Calculated properties

Ga5Hf14Sc2C10Br in P-6m2 / r²SCAN / E_f -0.96 eV/atom
Ba3Zr2S7 in P21/m / r2SCAN+rVV10 / E_f -2.20 eV/atom
IrPd2Te3 in Pnma / r²SCAN / E_f -0.24 eV/atom
AgBa2Sb in Fm-3m / r2SCAN+rVV10 / E_f -0.86 eV/atom